Compound & System & Method & Remark & Y seg. energy vs. mid-slab position (favourable when negative) [eV per Y] \\
\hline
a free-standing (100) film of 6 cation layers cut from polar orthorhombic (Pca21) Hf0.5Zr0.5O2 & polar axis c, Hf and Zr in alternate planes, 1×2 cell, bare, doped with 1 Y for Hf and 1 interstitial H per 51 Å² cell, dopants in the outermost cation layer at the face with the lower vacuum level before doping & PBEsol on r²SCAN+rVV10 geometries & the same calculation in r2SCAN+rVV10 missed its lab check; the doped film is only metastable; the doped film is only metastable with the dopants in the middle & -1.525 \\
a free-standing (101) film of 6 cation layers cut from tetragonal (P42/nmc) HfO2 & indexed on a 3.6 × 3.6 × 5.2 Å cell, with 2 H2O taken up on each face, doped with 2 Y for Hf and 1 O vacancy per 45 Å² cell, dopants in the second cation layer at the face with the lower vacuum level before doping & r²SCAN+rVV10 & this method missed its lab check; the doped film is only metastable with the dopants in the middle & -0.001 \\